Computed values

Formula, Symmetry, Case, Method, Remark, Ionization potential (IP) [eV]
ordered Cd₀.₅Zn₀.₅GeP₂, I-4, "(001) face, top layer a half layer of P, then ZnGe, from the bulk band edges", HSE06, -, 5.87
fresnoite-type Rb₂V₃O₈, -, "(100) face, top layer O, then Rb, from the bulk band edges", HSE06, -, 6.14
BaPdF₄, I4/mcm, "(112) face, top layer F, then 2 F, from the bulk band edges", r2SCAN, -, 6.47
CdZn4Se5, I-4m2, "(001) surface, ending in half a plane of Zn over Se, Zn, Se, Zn, Se and Cd, from the bulk band edges", HSE06, -, 5.97
Na2OsO4, P-62m, "(21-30) surface, ending in O over Na (out of NaOs), O, O (out of NaO2), NaOs and O, from the bulk band edges", r2SCAN, -, 4.59
PbNiF₆, R-3, "(01-12) face, top layer F, then 2 F, from the bulk band edges", r2SCAN+U, -, 9.76
BaSr3Ti4O12, P4/mmm, "(101) surface, ending in half a plane of SrO over TiO2, SrO, TiO2 and BaO, from the bulk band edges", HSE06, -, 5.71
Ba₄PtO₆, R-3c, "(10-11) face, top layer O, then 2 Ba, from the bulk band edges", r2SCAN, -, 2.43
BiRhO3, Pnma, "(011) surface, ending in half a plane of Rh over O and Bi, from the bulk band edges", HSE06, -, 4.90
InNbF₆, Fm-3m, "(100) face, top layer F, then InNbF₄, from the bulk band edges", HSE06, -, 7.61
C₇H₃NO₄Pb, P2₁/c, "(100) face, top layer a half layer of H, then H, from the bulk band edges", r2SCAN+rVV10, -, 5.45
La₃Bi₅O₁₂, I-43m, "(211) face, top layer La₂Bi₂O, then O, from the bulk band edges", r2SCAN, -, 5.14
Tb₃WO₆(BO₃), P6₃, "(10-10) face, top layer O, then O and O, from the bulk band edges", r2SCAN, 4f levels left out, 7.99
SnSO4, Pnma, "(100) surface, ending in O (out of SO) over S (out of SO) and 2 O, from the bulk band edges", HSE06, -, 8.75
Sr₆Mg₇H₂₆, C2/m, "(51-2) face, top layer a half layer of H, then H, H, a half layer of H and 2 H, from the bulk band edges", HSE06, -, 5.64
CuAuSeS3, P21/m, "(10-2) surface, ending in half a plane of Se2S4 over S, from the bulk band edges", r2SCAN, -, 5.66